Computed values

r²SCAN+rVV10 run on As4Te3 (R-3m, rhombohedral) finished: shear modulus = 29 GPa, Young's modulus = 72 GPa
DFT-r2SCAN run on β-BaCu2S2 finished: shear modulus = 32 GPa, Young's modulus = 84 GPa
r²SCAN+rVV10 run on Ta4W (I4/m, tetragonal) finished: shear modulus = 78 GPa, Young's modulus = 210 GPa [lab value: Ta0.8W0.2 (alloy, Im-3m): Young's modulus 269 GPa (polycrystal, powder metallurgy, read from smoothed curve)]
r²SCAN+rVV10 run on Al2SiTe (Pna21, orthorhombic) finished: shear modulus = 32 GPa, Young's modulus = 81 GPa